DFT results

RPBE at r2SCAN's lattice run on hexagonal La2O3, strontium dopant on a lanthanum site complexed with a silicon dopant on a lanthanum site, charge state 0, C1 symmetry, close to Cs finished: average Si–O bond length over 4 bonds to the defect Si = 1.669 Å